Calculated properties

Ba2SrSO6 (space group Fm-3m) by r²SCAN -> calculated bandgap energy 4.27 eV
TiFe2Co2Au (space group Imm2, No. 44), under biaxial strain of +2% in the (001) plane by MVS (remark: doubtful) -> calculated bandgap energy 0.00 eV
Hf2GaBi3 (space group P-4m2, No. 115) by MS1 -> calculated bandgap energy 0.00 eV
PtMgIn (space group F-43m, No. 216) by HSE06 -> calculated bandgap energy 0.00 eV
InB4PAs4 (space group I-4, No. 82) by GW (G₀W₀@HSE06) -> calculated bandgap energy 2.05 eV
ScBiSb2Se2Te4 (space group Pm), +1% biaxial strain in the (010) plane by DD-RSH-CAM -> calculated bandgap energy 0.94 eV
ZrSnPtS6 (space group P3m1) by HSE06 -> calculated bandgap energy 1.35 eV
Cs2ClBr (space group P4/mmm, No. 123) by HSE06 -> calculated bandgap energy 5.65 eV